First-principles data

Formula	Space group	Functional	Directionally averaged hole effective mass (harmonic mean) [m0]
Sr2OSe	R-3m	LDA	0.497